DFT results

At the r²SCAN level, Al₆Co₅Pt (Cmmm) shows a density of states within about 0.4 eV of the Fermi level of 0.376 states/eV per atom, a spin polarisation near the Fermi level of 39.03 % and a largest spin moment on one atom of 0.745 μB.